Computed values

Compound, Space group, Case, Method, Remark, Result
tetragonal LuScZnIn, "I4/mmm, No. 139", -, r2SCAN+SOC, -, calculated E_g 0.00 eV
trigonal ZrSnTe₄, "P3m1, No. 156", -, vdW-DF3-opt1, -, calculated E_g 0.00 eV
orthorhombic Sr₂HfS₄, "Pbam, No. 55", [010] axis strained uniaxially by +1%, DFT-PBEsol, without LO-TO splitting, highest Γ-point phonon frequency 330 1/cm
stannite Cu₂CdSnS₄, "I4̄2m, No. 121", under 3 GPa, DFT-PBEsol, -, mean atomic volume 19.9 A^3/atom
rhombohedral Sr₂LaTaO₆, "R3̄, No. 148", -, DFT (LDA), -, calculated E_g 3.58 eV
orthorhombic BaCuO₂, "Cmmm, No. 65", -, HSE12, -, calculated E_g 0.00 eV
Cd4MnSe2Te3, Imm2, -, DFT-r2SCAN, not the ground state, min. optical phonon freq. at Γ (imag. as negative) 29.55 1/cm
triclinic SrCaF₂Br₂, "P1̄, No. 2", -, DFT-PBEsol, -, calculated minimum vertical band gap 4.681 eV